Calculated properties

1. Si(100)-(2×1), with one H on each dimer atom, gain peak (mostly the symmetric C-H stretch of CH3 bonded to Si) in the infrared difference spectrum (after less before, reacting groups only, field normal to the surface, 20 cm-1 line width) of the step Si-H* + SiMe3Cl → Si-SiMe3* + HCl, 1.2 nm² cell: r²SCAN+rVV10 (remark: the product may have lower forms) harmonic wavenumber 3010 cm-1